Calculated properties

Formula & Case & Theory & Remark & Result \\
\hline
cubic In2O3 & substitutional tellurium impurity at the oxygen site (Te_O), total magnetic moment 0 μB for q = +6 and 1 μB for q = +5, metastable configuration at q = +6 & DD-r²SCAN & it has rearranged away from the named sites; a lower state was found; one charge is never the lowest (negative U); an unsure charge correction & mass-weighted structural difference ΔQ = (Σ m_i ΔR_i²)^½ between charge states +6 and +5 7.37 amu^½ Å; max. atomic displacement, +6/+5 0.65 Å \\
baddeleyite (ZrO2) & substitutional lead impurity at the zirconium site (Pb_Zr), μ_tot(q = -1) = 1 μB, μ_tot(q = -2) = 0 μB & DD-r²SCAN & one charge is never the lowest (negative U) & mass-weighted structural difference ΔQ = (Σ m_i ΔR_i²)^½ between charge states -1 and -2 1.69 amu^½ Å; max. atomic displacement, -1/-2 0.15 Å \\